Calculated properties

According to TASK, monoclinic Ni3Ag2Al (C2/m, monoclinic) has a density of states within about 0.2 eV of the Fermi level of 0.428 states/eV per atom. According to optPBE-vdW, tetragonal Co5CuP (P4/mmm, tetragonal) has a density of states within about 0.2 eV of the Fermi level of 1.442 states/eV per atom, a spin polarisation near the Fermi level of -71.89 % and a largest spin moment on one atom of 1.701 μB. According to GGA-PBEsol, tetragonal Sc2ZrIn (P4/mmm, tetragonal) has a density of states within about 0.2 eV of the Fermi level of 0.940 states/eV per atom, a mean Fermi velocity of 2.931 10⁵ m/s, a shear modulus (Hill average) of 44.09 GPa, a Young's modulus (Hill average) of 111.1 GPa, an elastic constant C11 of 132.1 GPa and an elastic constant C12 of 32.62 GPa. At the r²SCAN level, tetragonal TiFeNi2 (I4/mmm, tetragonal) (remark: doubtful) shows a density of states within about 0.2 eV of the Fermi level of 0.479 states/eV per atom, a mean Fermi velocity of 4.318 10⁵ m/s, a spin polarisation near the Fermi level of -36.05 %, a shear modulus (Hill average) of 90.23 GPa, a Young's modulus (Hill average) of 232.5 GPa and an elastic constant C11 of 240.1 GPa. At the MVS level, cubic NbCu7 (Fm-3m, cubic) shows a density of states within about 0.2 eV of the Fermi level of 0.459 states/eV per atom, a spin polarisation near the Fermi level of 34.84 % and a largest spin moment on one atom of 1.141 μB. At the r²SCAN level, orthorhombic Si3CGe2 (Imm2, orthorhombic) (external pressure of 6 GPa) shows a density of states within about 0.2 eV of the Fermi level of 0.070 states/eV per atom. According to vdW-DF2, Ba2Ag4CuGe3 (P-4m2) (+1.5% biaxial strain in the (001) plane) (remark: doubtful) has a density of states within about 0.2 eV of the Fermi level of 0.510 states/eV per atom. According to TPSS, orthorhombic Ru2CoNiSi4 (Cmmm, orthorhombic) ((010)-plane biaxial strain: +1.5%) (remark: doubtful: the average over energy may be far from the value at the Fermi level itself, and can even change the other way) has a density of states within about 0.2 eV of the Fermi level of 0.637 states/eV per atom. At the vdW-DF-cx level, hexagonal VPt3 (P63/mmc, hexagonal) shows a density of states within about 0.2 eV of the Fermi level of 1.161 states/eV per atom, a spin polarisation near the Fermi level of 9.38 %, a largest spin moment on one atom of 0.489 μB and an energy relative to the Pm-3m structure of -5.92 meV/atom. Experimentally, VPt3 (phase not stated) has an ordered moment of 1 μB (for V, 1.7 K, atomically ordered). According to LDA, cubic Zn4GeSb3 (Pm-3m, cubic) (remark: doubtful) has a density of states within about 0.2 eV of the Fermi level of 0.453 states/eV per atom. According to r²SCAN, FeZn2Al6 (P-62m) (-1% biaxial strain in the (0001) plane) has a density of states within about 0.2 eV of the Fermi level of 0.372 states/eV per atom, an energy relative to the unstrained cell of 2.263 meV/atom and a mean in-plane stress, positive in tension of -2.405 GPa. At the GGA-PBEsol level, tetragonal YTi2S4I (P4/mmm, tetragonal) shows a density of states within about 0.2 eV of the Fermi level of 0.495 states/eV per atom. At the r2SCAN+rVV10 level, monoclinic Zr2Ir2Cu (C2/c, monoclinic) (at the lattice parameters of Zr2Co2Cu) shows a density of states within about 0.2 eV of the Fermi level of 0.717 states/eV per atom. According to HSE06, monoclinic Zr3Ni2Si3Ge (Cm, monoclinic) has a density of states within about 0.2 eV of the Fermi level of 0.256 states/eV per atom. According to GGA-PBEsol, trigonal Pt2NiSi2 (P3m1, trigonal) has a density of states within about 0.2 eV of the Fermi level of 0.679 states/eV per atom. According to MS-PBEl, tetragonal Ti2CrZn (P4/mmm, tetragonal) has a density of states within about 0.2 eV of the Fermi level of 0.953 states/eV per atom and a mean Fermi velocity of 2.743 10⁵ m/s. At the LDA level, tetragonal Y2AgCd (P4/mmm, tetragonal) shows a density of states within about 0.2 eV of the Fermi level of 1.009 states/eV per atom and a mean Fermi velocity of 2.791 10⁵ m/s. At the GGA-PBEsol level, orthorhombic ZrTaSiGe (Pmmm, orthorhombic) shows a density of states within about 0.2 eV of the Fermi level of 0.500 states/eV per atom and a mean Fermi velocity of 5.920 10⁵ m/s. At the r²SCAN level, inverse Heusler Fe2CoGe shows a density of states within about 0.2 eV of the Fermi level of 0.673 states/eV per atom, a mean Fermi velocity of 3.664 10⁵ m/s, a spin polarisation near the Fermi level of -39.79 % and a largest spin moment on one atom of 2.820 μB. At the rSCAN level, Ti3HfC4 (Cmmm) (-3% biaxial strain in the (001) plane, other dimensions held) shows a density of states within about 0.2 eV of the Fermi level of 0.129 states/eV per atom. According to optB88-vdW, monoclinic TiMoReSe6 (Cm, monoclinic) ((010) biaxial strain, ε_∥ = -3.6%, ε_⊥ = 0) has a density of states within about 0.2 eV of the Fermi level of 0.250 states/eV per atom. At the GGA-PBEsol level, trigonal In2AlAs2Sb (P-3m1, trigonal) shows a density of states within about 0.2 eV of the Fermi level of 0.459 states/eV per atom. According to mBEEF, CaCu (Pm-3m) (on the lattice of CaZn) has a density of states within about 0.2 eV of the Fermi level of 0.822 states/eV per atom and a mean Fermi velocity of 5.835 10⁵ m/s. According to LDA, tetragonal Mg4ZrAg5 (P4/mmm, tetragonal) ((110) biaxial strain, ε_∥ = +1%, ε_⊥ = 0) has a density of states within about 0.2 eV of the Fermi level of 0.491 states/eV per atom. At the r²SCAN level, tetragonal TiAg5 (P4/mmm, tetragonal) shows a density of states within about 0.2 eV of the Fermi level of 0.455 states/eV per atom, a spin polarisation near the Fermi level of 13.54 % and a largest spin moment on one atom of 0.985 μB. At the r²SCAN level, tetragonal Pt3AuZn4 (P4/mmm, tetragonal) (ε_[100] = +0.5%, uniaxial) shows a density of states within about 0.2 eV of the Fermi level of 0.227 states/eV per atom, an energy relative to the unstrained cell of 0.136 meV/atom and a uniaxial stress, positive in tension of 0.732 GPa. At the r²SCAN level, tetragonal Re3Ge (I4/mmm, tetragonal) (at the lattice parameters of Mn3Ge) shows a density of states within about 0.2 eV of the Fermi level of 0.959 states/eV per atom and a mean Fermi velocity of 4.659 10⁵ m/s. At the MVS level, WMoPd4 (P4/mmm) (+4.5% shear strain between [001] and [110]) shows a density of states within about 0.2 eV of the Fermi level of 0.718 states/eV per atom. According to r2SCAN+SOC, a freestanding sheet of MoReS4 (+4.5% in-plane biaxial strain) has a density of states within about 0.2 eV of the Fermi level of 0.346 states/eV per atom. At the AM05 level, TaNbN2 (P-3m1) shows a density of states within about 0.2 eV of the Fermi level of 0.266 states/eV per atom and a mean Fermi velocity of 4.332 10⁵ m/s. According to r²SCAN, orthorhombic PtAgCuAl (Pmmm, orthorhombic) ((001)-plane biaxial strain: -1.6%) has a density of states within about 0.2 eV of the Fermi level of 0.332 states/eV per atom, a mean Fermi velocity of 7.960 10⁵ m/s, an energy relative to the unstrained cell of 6.500 meV/atom and a mean in-plane stress, positive in tension of -4.609 GPa. According to r2SCAN+rVV10, cubic BaNbO3 (Pm-3m, cubic) (external pressure of 12 GPa) has a density of states within about 0.2 eV of the Fermi level of 0.230 states/eV per atom.